{"formula": "beta-gallium oxide", "sg": "C2/m", "case": "defect pair of a S dopant on an O site and a N dopant on an O site, charge-state-specific ground-state geometry", "xc": "DD-r2SCAN", "remark": "not checked against measurements", "relaxation volume for q = -1, EF at the VBM [Å3]": 14.2, "relaxation volume at charge -1, Fermi level at the bottom of the conduction band [Å3]": 7.0, "sensitivity of the defect formation energy to biaxial tensile strain in the (001) plane, charge state -1, electron chemical potential at the VBM [meV/%]": -186, "linear coefficient of E_f(ε) for uniaxial stress in the [100] direction, ε > 0 in tension, charge state -1, εF at the VBM [meV/%]": -31}
{"formula": "germanium", "case": "defect pair of a substitutional Sn impurity and a substitutional N impurity, charge-state-specific ground-state geometry", "xc": "DD-r2SCAN", "relaxation volume for q = -1, EF at the VBM [Å3]": -9.1, "relaxation volume at charge -1, Fermi level at the bottom of the conduction band [Å3]": -16.8, "(dE_f/dε_∥)_min over orientations, (001) biaxial strain, tension positive, q = -1, EF = E_VBM [meV/%]": 22, "maximum dE_f/dε over defect orientations for biaxial tensile strain in the (001) plane, q = -1, EF at the VBM [meV/%]": 119, "rate of change of the formation energy with uniaxial-stress tensile strain along [110], q = -1, Fermi energy at the valence band edge, lowest value over orientations [meV/%]": -54, "max. dE_f/dε over orientations (uniaxial stress ∥ [110], tensile ε > 0, q = -1, EF = E_VBM) [meV/%]": 94}